With DFT (r2SCAN), we obtain for BaMgTe₂O₇ [Ama2] (remark: signs depend on the cell's orientation) a Pockels tensor component r23 (electronic part) of 0.45 pm/V, a Pockels tensor component r13 (electronic part) of 0.42 pm/V, a Pockels tensor component r33 (electronic part) of -1.67 pm/V, a Pockels tensor component r51 (electronic part) of 0.38 pm/V and a Pockels tensor component r42 (electronic part) of 0.37 pm/V. With DFT (r2SCAN), we obtain for Nb₂O₂(Se₂O₅)(SeO₃)₂ [Pc] (remark: signs depend on the cell's orientation) a Pockels tensor component r21 (electronic part) of -0.10 pm/V, a Pockels tensor component r42 (electronic part) of 0.33 pm/V, a Pockels tensor component r33 (electronic part) of 0.63 pm/V, a Pockels tensor component r23 (electronic part) of 0.34 pm/V, a Pockels tensor component r62 (electronic part) of -0.09 pm/V and a Pockels tensor component r53 (electronic part) of -0.26 pm/V. Calculations on BaSr₁₁Al₄O₁₆F₄ [P422] with DFT (r2SCAN) (remark: signs depend on the cell's orientation) yield a Pockels tensor component r41 (electronic part) of 0.00 pm/V. With DFT (r2SCAN), we obtain for KGeON [Pca2₁] (remark: signs depend on the cell's orientation) a Pockels tensor component r33 (electronic part) of -0.93 pm/V, a Pockels tensor component r13 (electronic part) of 0.37 pm/V, a Pockels tensor component r51 (electronic part) of 0.35 pm/V, a Pockels tensor component r23 (electronic part) of 0.26 pm/V and a Pockels tensor component r42 (electronic part) of 0.22 pm/V. Calculations on Na₅Pr₄Ge₄O₁₆F [I-4] with DFT (r2SCAN) (remark: signs depend on the cell's orientation) yield a Pockels tensor component r63 (electronic part) of -0.01 pm/V, a Pockels tensor component r13 (electronic part) of 0.15 pm/V, a Pockels tensor component r51 (electronic part) of 0.15 pm/V and a Pockels tensor component r41 (electronic part) of -0.01 pm/V. Calculations on Sn₃PS₄F₃ [R3] with DFT (r2SCAN) (remark: signs depend on the cell's orientation) yield a Pockels tensor component r51 (electronic part) of -2.17 pm/V, a Pockels tensor component r13 (electronic part) of -2.54 pm/V, a Pockels tensor component r11 (electronic part) of 0.20 pm/V, a Pockels tensor component r22 (electronic part) of 0.13 pm/V, a Pockels tensor component r33 (electronic part) of 1.43 pm/V and a Pockels tensor component r41 (electronic part) of 0.00 pm/V. With r²SCAN and r²SCAN+rVV10, we obtain for GeTaF₇ [P2₁] (remark: signs depend on the cell's orientation) a Pockels tensor component r22 (electronic part) of 1.16 pm/V, a Pockels tensor component r32 (electronic part) of -0.27 pm/V, a Pockels tensor component r12 (electronic part) of 0.08 pm/V, a Pockels tensor component r63 (electronic part) of -0.04 pm/V, a Pockels tensor component r61 (electronic part) of 0.08 pm/V and a Pockels tensor component r52 (electronic part) of -0.04 pm/V. With r²SCAN and r²SCAN+rVV10, we obtain for rhombohedral BN (remark: signs depend on the cell's orientation) a Pockels tensor component r22 (electronic part) of -2.84 pm/V, a Pockels tensor component r33 (electronic part) of -1.93 pm/V, a Pockels tensor component r51 (electronic part) of 0.16 pm/V and a Pockels tensor component r13 (electronic part) of 0.09 pm/V.